Computed values

PBEsol on HSE06 geometries predicts that the Au_Si–C_i complex in c-silicon (net charge 0, electron spin 3/2, roughly Cs local symmetry) (remark: such values missed their lab check; a state with opposed spins is lower; the ground state is unsure; not a gapped ground state in this method; not corrected for spin contamination; values under 150 MHz may be the supercell's) has a zero-field splitting D (spin-spin part only) of 196 MHz and a size of the zero-field splitting E (spin-spin part only) of 54 MHz. DD-PBE0 on HSE06 geometries predicts that the Ti_Si–V_Si complex in 4H-silicon carbide (4H, charge state -2, S = 1, Si(h) and Si(k) sites, approx. Cs symmetry) (remark: such values missed their lab check; not corrected for spin contamination; values under 150 MHz may be the supercell's) has a zero-field splitting D (spin-spin part only) of 1868 MHz and a size of the zero-field splitting E (spin-spin part only) of 19 MHz. r2SCAN on HSE06 geometries gives N_Al in wurtzite aluminum nitride (charge q = -2, electron spin 1, symmetry ≈ Cs) (remark: such values missed their lab check; not corrected for spin contamination; values under 150 MHz may be the supercell's) a zero-field splitting D (spin-spin part only) of 36241 MHz and a size of the zero-field splitting E (spin-spin part only) of 17 MHz. HSE06 predicts that P_O in quartz (silica) (#154) (q = +1, S = 1, approximate C1 symmetry) (remark: such values missed their lab check; the ground state is unsure; not corrected for spin contamination) has a zero-field splitting D (spin-spin part only) of 9853 MHz and a size of the zero-field splitting E (spin-spin part only) of 227 MHz. PBEsol on HSE06 geometries gives V_Ga in cubic gallium phosphide (defect charge 0, electron spin 3/2, local symmetry close to Td) (remark: such values missed their lab check; not corrected for spin contamination; values under 150 MHz may be the supercell's) a zero-field splitting D (spin-spin part only) of 0.00 MHz and a size of the zero-field splitting E (spin-spin part only) of 0.00 MHz. r2SCAN on HSE06 geometries gives Cl_C in diamond (carbon) (charge -1, spin 1, about C2v symmetry) (remark: such values missed their lab check; not corrected for spin contamination) a zero-field splitting D (spin-spin part only) of 3832 MHz and a size of the zero-field splitting E (spin-spin part only) of 761 MHz. HSE06 predicts that C_O in monoclinic zirconia (#14) (q = +2, S = 1, 3-coordinate O site, mean O–Zr distance 2.09 Å, near-C1 symmetry) (remark: such values missed their lab check; this charge is never the stable one; the ground state is unsure; not corrected for spin contamination; values under 150 MHz may be the supercell's) has a zero-field splitting D (spin-spin part only) of 16337 MHz and a size of the zero-field splitting E (spin-spin part only) of 84 MHz. r2SCAN on HSE06 geometries gives N on O's site in rutile SnO2 (P42/mnm) (charge +1, spin 1, about Cs symmetry) (remark: such values missed their lab check; this charge is never the stable one; not corrected for spin contamination) a zero-field splitting D (spin-spin part only) of 39159 MHz and a size of the zero-field splitting E (spin-spin part only) of 968 MHz.